DFT results

Compound	Symmetry	Method	Result
ZrTiCr<sub>4</sub>	No. 164	r²SCAN	C<sub>11</sub> 195 GPa; C<sub>12</sub> 80.5 GPa; C<sub>13</sub> 80.7 GPa; C<sub>33</sub> 207 GPa; C<sub>44</sub> 45.8 GPa; C<sub>14</sub> 0.8 GPa
Ti3PtAl2N	Fd-3m	r²SCAN	ε″ (interband, 0.5 eV) 58; ε″ (interband, 0.75 eV) 54; ε″ (interband, 1 eV) 43; ε″ (interband, 1.25 eV) 27; ε″ (interband, 1.5 eV) 28; ε″ (interband, 2 eV) 17
MoGa<sub>2</sub>	No. 63	r²SCAN	⟨ε<sub>2</sub>^inter⟩ (800–2500 nm) 16
La<sub>10</sub>Ga<sub>3</sub>Bi<sub>3</sub>	No. 189	r²SCAN	L* 74; CIELAB a* 1; b* value 4; colour coordinate C* (CIELAB) 4
BaCa<sub>4</sub>Cu<sub>2</sub>N<sub>4</sub>	No. 130	r²SCAN	electric field gradient V<sub>zz</sub> at N -2.33 ×10²¹ V/m²; quadrupole asymmetry parameter for nitrogen 0.64; magnitude of e²qQ/h at the N site 1.15 MHz; highest nuclear quadrupole resonance frequency of nitrogen 1.05 MHz
TiNi<sub>5</sub>P	No. 123	r²SCAN	L* 82; CIELAB a* -1; b* value 0.00; colour coordinate C* (CIELAB) 1
ScGaCr<sub>2</sub>O<sub>6</sub>	No. 146	r²SCAN+U	avg. Bader charge (Sc) 2.09 e; avg. Bader charge (Ga) 1.99 e; avg. Bader charge (Cr) 1.87 e; avg. Bader charge (O) -1.30 e
Ge<sub>2</sub>AsTe<sub>4</sub>	No. 12	r²SCAN+rVV10	ω<sub>p</sub> 3.33 eV; root-mean-square Fermi velocity 6.16 ×10⁵ m/s; product of electrical resistivity ρ and carrier mean free path λ 28.3 ×10⁻¹⁶ Ω m²; lowest Drude plasma frequency 2.93 eV; largest principal plasma frequency 3.69 eV; resistivity × MFP along the best axis 23.7 ×10⁻¹⁶ Ω m²
Mn<sub>2</sub>HfSe<sub>4</sub>	No. 91	r²SCAN	avg. Bader charge (Mn) 1.18 e; avg. Bader charge (Hf) 2.14 e; avg. Bader charge (Se) -1.12 e
La<sub>2</sub>AuZn	No. 51	r²SCAN	ε″ (interband, 3 eV) 6.2; ε″ (interband, 5 eV) 8.5
Cs3Rb2InBr6	C2/m	r²SCAN+rVV10	average volume per atom 42.5 Å3/atom
Rb<sub>2</sub>TlNpF<sub>8</sub>	No. 119	r²SCAN	Np magnetic moment 1.81 μB
PbMgCd2F8	P2/m	HSE	calculated band gap 4.91 eV
K<sub>2</sub>VI<sub>4</sub>Br<sub>2</sub>	No. 12	r²SCAN+U+rVV10	minimum V–Br interatomic distance 2.40 angstrom; minimum V–I interatomic distance 2.77 angstrom; minimum K–Br interatomic distance 3.51 angstrom
La3Ga5TaO14	P321	r²SCAN	ε″ (interband, 0.5 eV) 1.7; ε″ (interband, 0.75 eV) 3.7; ε″ (interband, 1 eV) 2.8; ε″ (interband, 1.25 eV) 1.4; ε″ (interband, 1.5 eV) 0.92; ε″ (interband, 2 eV) 0.54
BaCaGa<sub>2</sub>	No. 63	r²SCAN	average volume per atom 34.7 Å3/atom